Calculated properties

near-interface Ge dangling-bond defect in HfO₂/Ge(001) (three Ge neighbors) after substitution of P for the undercoordinated atom, interface 2 (lower Ge(001) face in contact with HfO₂), 0.6 Å into the Ge by DFT (r2SCAN) (remark: one site in one model; includes a wider rearrangement of the stack; not checked against measurements) -> passivation reaction energy (negative if exothermic) exchanging atoms with black P and Ge (Fermi level at mid-gap of Ge) -0.56 eV
Ge dangling bond (backed by two Si and one Ge) with P in place of the Ge near the interface of SiO2 on relaxed Si0.5Ge0.5(001), in the Si₀.₅Ge₀.₅, 0.5 Å away from interface 2 by HISS (remark: one site in one model; not checked against measurements) -> passivation reaction energy (negative if exothermic) exchanging atoms with black P and Ge (Fermi level at mid-gap of Si0.5Ge0.5) -1.29 eV